First-principles data

At the transition-state theory on rev-vdW-DF2//r2SCAN+rVV10 (no better than guessing on published processes) level, the initial uptake of dimethylbis(methylcyclopentadienyl)hafnium with no inhibitor on bare Cu(111) versus hydroxylated monoclinic ZrO2(-111), with 4.5 bridging OH per nm² (precursor at 10 Pa) (remark: this method missed its lab check on sticking probabilities; first steps on ideal surfaces, not a film's selectivity; the limits are for a further step that takes 1 s or no time; this approach missed its lab check on selectivity; uptake on Cu(111) may be too high) shows a lower bound on log10(r_uptake on Cu(111) / r_uptake on ZrO2) at 150 °C of -8.1, a lower bound on log10(r_uptake on Cu(111) / r_uptake on ZrO2) at 250 °C of -6.2, a lower bound on log10(r_uptake on Cu(111) / r_uptake on ZrO2) at 350 °C of -4.9, an upper limit of log10(R_Cu(111)/R_ZrO2) for uptake at 150 °C of -5.0, an upper limit of log10(R_Cu(111)/R_ZrO2) for uptake at 250 °C of -4.1 and an upper limit of log10(R_Cu(111)/R_ZrO2) for uptake at 350 °C of -3.4.